When silver substituted for silicon at the (112)[1-10] symmetrical tilt grain boundary in C11b-structured MoSi2 (substituting on the most open Si site, one solute atom per 0.82 nm²) is calculated with r2SCAN (remark: not checked against measurements), the solute binding energy relative to a substitutional site in bulk MoSi2, negative if bound is -0.79 eV.

We ran PBEsol on the point defect Sb_{Zr} in monoclinic ZrO2 [P2_1/c] (charge +1) and found that its distance between Sb and its 5th closest O neighbour is 2.07 Å, its Sb–O stretching force constant for the 5th nearest O atom is 6.0 eV/Å², its distance between Sb and its 6th closest O neighbour is 2.13 Å, its Sb–O stretching force constant for the 6th nearest O atom is 1.7 eV/Å², its distance between Sb and its 7th closest O neighbour is 2.35 Å and its Sb–O stretching force constant for the 7th nearest O atom is -2.7 eV/Å².

When H2O adsorbed on a full inhibitor layer of acetic acid (bound by AcOH + NH2* → C2H3O2* + NH3; 4.3 per nm²) on amorphous Si3N4 with 4.3 NH2 and 4.3 NH per nm² (1.16 nm² cell) is calculated with ωB97M-V//r²SCAN+rVV10 (remark: r2SCAN+rVV10 missed its lab check on layers' densities and losses; one patch of a glass that a learned potential made; the slab has a lower form), the E_ads of the molecule (negative = bound) is -0.61 eV.

We ran a collision-limit estimate on ωB97M(2)//PBE0-D3(BJ) on the gas-phase reaction Al(dmap)3 → Al(dmap)2 + dmap (dmap: 1-dimethylamino-2-propoxo) (remark: not checked against measurements) and found that its maximum possible log10 k∞ at 200 °C, k∞ in s⁻¹ is -35.2, its maximum possible log10 k∞ at 300 °C, k∞ in s⁻¹ is -25.3 and its maximum possible log10 k∞ at 400 °C, k∞ in s⁻¹ is -18.3.

When interstitial H in amorphous In-Ga-Zn oxide (In:Ga:Zn = 2:1:2) (161-atom sample no. 1, Fermi level at the conduction band minimum, against ½H2) is calculated with HSE06 (relaxed in HSE06) (remark: a learned potential made the glass; the activation energy is too high, to judge by measurements), the sum of the lowest formation energy and the long-range migration barrier, charge +1 is 0.17 eV.

We ran ωB97X-D3(BJ) on gaseous GeCl3(NiPr2)⁻ (doublet, anion of: trichloro(diisopropylamino)germane) and found that its energy of zero-point vibrations is 5.421 eV.

We ran r²SCAN+rVV10 on planar-constrained hexagonal h-Al0.67Sc0.33N with 4.17% of the cations replaced by Y (stress-free, one quasi-random Al30Sc16Y2N48 cell) (remark: not checked against measurements) and found that its a-axis length is 3.455 Å and its unit-cell parameter c is 4.335 Å.

We ran r²SCAN+rVV10//rev-vdW-DF2 on the reaction cyclo[C(CH3)CH2CH2CH2CH2]* → cyclo[C(CH3)CH2CH2CH2CH]* + H* on Rh(211) (remark: the same calculation in rev-vdW-DF2 missed its lab check; the slab's lower magnetic state isn't used) and found that its transition-state energy relative to the adsorbed reactant is 0.01 eV.